Formula  Space group  Case  Functional  Result
cristobalite-type BAsO4  I-4  -  HSE06@PBE  computed largest E_g near the Fermi energy 6.340 eV; computed HOMO-LUMO gap 6.340 eV
2H-molybdenum disulphide  -  neutral Li interstitial, 24 atoms per supercell  TPSS  computed largest E_g near the Fermi energy 0.796 eV; computed HOMO-LUMO gap 0.000 eV
ordered AlTe0.5Se0.5  -  neutral Te vacancy defect in a sheet, 36 atoms per supercell  HSE06@PBE  computed largest E_g near the Fermi energy 1.685 eV; computed HOMO-LUMO gap 1.685 eV
ordered WS1.5Se0.5  #160  Cl incorporated on the S sublattice (site 1 of 3), on 1 of 12 sublattice sites  HSE03  computed largest E_g near the Fermi energy 0.560 eV; computed HOMO-LUMO gap 0.000 eV; net spin magnetisation per cell 1 μ_B; max. atomic spin moment m_s 0.266 μ_B
K2AgBi  #63  -  hybrid DFT (HSE06)  computed largest E_g near the Fermi energy 1.161 eV; computed HOMO-LUMO gap 1.161 eV
tin(II) metaphosphate  #146  Si incorporated on the P sublattice (site 1 of 2), 12.5% Si substitution  HSE06@PBE  computed largest E_g near the Fermi energy 2.072 eV; computed HOMO-LUMO gap 2.072 eV; net spin magnetisation per cell 1 μ_B; max. atomic spin moment m_s 0.141 μ_B
LiAgF2  #156  Cd incorporated on the Ag sublattice, on 1 of 9 sublattice sites  DFT (PBE)  computed largest E_g near the Fermi energy 1.404 eV; computed HOMO-LUMO gap 0.000 eV
In4AlP3As2  Cm  -  DFT (PBE)  computed largest E_g near the Fermi energy 0.435 eV; computed HOMO-LUMO gap 0.435 eV
ordered InTe0.25Se0.5S0.25  #156  -  PBE+D3(BJ)  computed largest E_g near the Fermi energy 0.246 eV; computed HOMO-LUMO gap 0.246 eV
ordered Ge0.5Si0.5O2  #65  neutral H interstitial, 24 atoms per supercell  PBEsol+D3(BJ)  computed largest E_g near the Fermi energy 2.678 eV; computed HOMO-LUMO gap 0.000 eV
ordered Sn0.2Ge0.8Se0.2Te0.8  #8  neutral Sn-on-Ge antisite defect (site 1 of 4), 30 atoms per supercell  hybrid DFT (HSE06)  computed largest E_g near the Fermi energy 0.794 eV; computed HOMO-LUMO gap 0.794 eV
ordered Cd0.5Hg0.5Se  #156  neutral Se vacancy defect (next to 1 Cd and 3 Hg), 36 atoms per supercell  r²SCAN0  computed largest E_g near the Fermi energy 2.243 eV; computed HOMO-LUMO gap 2.243 eV